LiYSTe in P3m1 by HISS -> elastic constant C13 24.21 GPa, elastic constant C33 60.06 GPa, elastic constant C44 10.99 GPa, Poisson's ratio from the Hill-averaged bulk and shear moduli 0.308, aggregate compressional wave velocity V_P 4.106 km s⁻¹, S-wave velocity of the polycrystalline material 2.165 km s⁻¹